DFT results

[RPBE//rev-vdW-DF2] surface reaction Al(CH3)2Cl_ads → Al(CH3)2_ads + Cl_ads on single-crystal Mo(110) (remark: this method puts whole depositions too far uphill): ΔE_rxn (species adsorbed separately) = -0.52 eV
[RPBE//rev-vdW-DF2] surface reaction BH3_ads → BH2_ads + H_ads on single-crystal Ru(10-15) (remark: not checked against measurements): ΔE_rxn (species adsorbed separately) = -0.46 eV